Computed values

According to r2SCAN meta-GGA, CuPt-ordered In2PAs (R3m) (-1% uniaxial strain along [0001]) has a strain energy per atom of 0.898 meV atom⁻¹ and a tension-positive uniaxial stress of -1.052 GPa. According to MACE-MPA-0+D3(BJ) (machine-learned potential), WMoS3Se (P3m1, no. 156) (biaxially strained by -0.5% in the (0001) plane) has a strain energy per atom of 0.866 meV atom⁻¹ and an average in-plane stress (tensile positive) of -1.522 GPa. According to SevenNet-0 (machine-learned potential), Zr3NbC4 (R-3m, no. 166) (under uniaxial strain of +2.4% in the [1-100] direction, other dimensions fixed) has a strain energy per atom of 9.236 meV atom⁻¹ and a tension-positive uniaxial stress of 9.583 GPa. According to GGA-PBE, tetragonal YOCl (biaxially strained by +3% in the (110) plane) has a strain energy per atom of 11.30 meV atom⁻¹ and an average in-plane stress (tensile positive) of 3.356 GPa. According to PET-OMat-S (machine-learned potential), Ba2SnTiO6 (P4/mmm, no. 123) (biaxially strained by +4.5% in the (001) plane) has a strain energy per atom of 43.86 meV atom⁻¹ and an average in-plane stress (tensile positive) of 10.33 GPa. At the PET-OMat-S (machine-learned potential) level, HfZr2CN2 (C2/m, no. 12) (+1% biaxial strain parallel to (001), zero out-of-plane strain) shows a strain energy per atom of 4.143 meV atom⁻¹ and an average in-plane stress (tensile positive) of 5.327 GPa. According to MACE-MPA-0 (machine-learned potential), Sc3TaO7 (C222_1, no. 20) (biaxially strained by +2% in the (001) plane) has a strain energy per atom of 7.449 meV atom⁻¹ and an average in-plane stress (tensile positive) of 4.854 GPa. According to PET-OMat-S (machine-learned potential), Na2Mn2AsSb (P4mm, no. 99) (-2.25% biaxial strain parallel to (001), zero out-of-plane strain) (remark: doubtful: it relaxed to a cell whose proportions differ from the given one's by over 8%) has a strain energy per atom of 6.421 meV atom⁻¹ and an average in-plane stress (tensile positive) of -2.244 GPa. According to rigid-ion Morse (force field), MgZnO2 (Pmmn, no. 59) (+1.2% [001] uniaxial strain) has a strain energy per atom of 1.103 meV atom⁻¹ and a tension-positive uniaxial stress of 3.144 GPa. According to CHGNet 0.3.0 (machine-learned potential), polar orthorhombic ZrO2 (-1.5% biaxial strain parallel to (001), zero out-of-plane strain) has a strain energy per atom of 6.941 meV atom⁻¹ and an average in-plane stress (tensile positive) of -6.730 GPa. According to GGA-PBE, NaHZnP2O7 (P-1, no. 2) (-1.5% [100] uniaxial strain) has a strain energy per atom of 0.586 meV atom⁻¹ and a tension-positive uniaxial stress of -0.982 GPa. According to GGA-PBE, Si2GeSn (Pmm2, no. 25) (biaxially strained by -0.8% in the (001) plane) has a strain energy per atom of 1.284 meV atom⁻¹ and an average in-plane stress (tensile positive) of -0.975 GPa.